Computed values

At the r2SCAN+U level, brownmillerite-type La2Co2O5 shows a shear modulus of 38 GPa and a Young's modulus of 103 GPa.